Simulation summary

Crystal  Space group  Theory  Length of lattice vector a [Å]  Density ρ [g/cc]  Nearest-neighbor distance averaged over all atoms [Å]
intermetallic Ti₂MoAu  Fm3̄m  DFT-r2SCAN  6.349  10.09  2.749